Calculations on Sn2PbSi (P-6m2) with r²SCAN+SOC yield a formation energy of 0.20 eV/atom.